Simulation summary

hydrogen interstitial (H_i) in amorphous In-Mg oxide with In:Mg = 5:1 was studied in DD-PBE0 + transition-state theory with r2SCAN prefactors (remark: a learned potential made the glass; the activation energy is too high, to judge by measurements on In-Ga-Zn oxides), where its standard deviation over samples of the activation energy of the defect's diffusivity at charge +1, 100 to 400 °C equals 0.27 eV.
Within RPBE ΔSCF on r2SCAN+rVV10 geometries, an S atom (bonded to 3 Ru of the surface) of adsorbed atomic S on Ru(0001), with a quarter layer of O in hcp hollows (2×2) (coverage 0.99 per nm²) is found to have a binding energy of the S 2p3/2 photoemission line (zero at the Fermi level, calibrated using one measured line) of 161.53 eV.
Within RPBE on r2SCAN+rVV10 geometries, one scandium atom on an unsupported 1T-PtS2 monolayer with two sulfur vacancies, one on each side, at the closest possible distance (remark: not checked against measurements; the empty opening is metastable; a trap on the path costs more to leave; leaving the opening costs more) is found to have a penetration barrier through the sheet from the landing site of 0.54 eV.
Ta at the Σ3 (111)[1-10] symmetric tilt grain boundary in bcc W (one solute atom per 0.70 nm²) was studied in DFT-PBEsol (remark: the same calculation in r2SCAN missed its lab check), where its solute segregation energy to the lowest-energy site from a substitutional site in bulk W (negative if bound) equals -0.14 eV.
Within LAK on r2SCAN geometries, a Ga atom (bonded to 5 O; 3.31 Å from the defect) at interstitial H (charge -1; as H on metal; nearest metals Ga at 1.6 Å, Zn at 1.8 Å, Ga at 3.1 Å, In at 3.2 Å and Ga at 3.3 Å) in amorphous In-Ga-Zn oxide (In:Ga:Zn = 1:3:2) (remark: such values missed their lab check; a learned potential made the glass; usually not the lowest form at this charge) is found to have a C_Q(⁷¹Ga) of 15.5 MHz.
the Si(OH)3-CH2F cluster (modelling a low-k film, as deposited or after a plasma) undergoing Si-C bond cleavage by F⁻ in water (3 further explicit waters, etchant at 1 mol/L, associative path) was studied in DLPNO-CCSD(T)/CBS//B3LYP-D4 plus ωB97M-V/SMD solvation (remark: this method missed its lab check), where its reactant-complex free energy at 25 °C, referenced to the free reactants equals 13.5 kJ mol⁻¹, its Gibbs free energy of the first transition state (Si-F bond formation) relative to the separated reactants at 25 °C equals 31.7 kJ mol⁻¹, its G_rel of the intermediate (adduct, 25 °C, separated reactants as reference) equals 20.5 kJ mol⁻¹, its G(TS2) − ΣG(isolated reactants) for Si–C bond breaking with H transfer at 25 °C equals 127.2 kJ mol⁻¹ and its relative Gibbs energy of the post-reaction complex (25 °C, separated reactants as zero) equals -83.2 kJ mol⁻¹.
Within binary-encounter-Bethe (BEB) theory on G0W0 levels//ωB97X-D3(BJ), gaseous As(SiMe3)Cl2 (name: dichloro(trimethylsilyl)arsine) (remark: this method missed its lab check) is found to have a maximum total electron ionization cross section σ_max of 24.2 Å².
Within ωB97M-V//r2SCAN+rVV10, the ligand transfer F* + SiCl4 → Cl* + SiFCl3, which hands Cl to a top Al atom (originally bonded to 5 F; already with 1 Cl in place of as many F) on α-AlF3(01-12), 5c site (1.92 nm² cell) (remark: not checked against measurements; other bonds change too; the ligand ends on another atom) is found to have a reaction energy from the deepest bound state found to the separated products of 1.09 eV.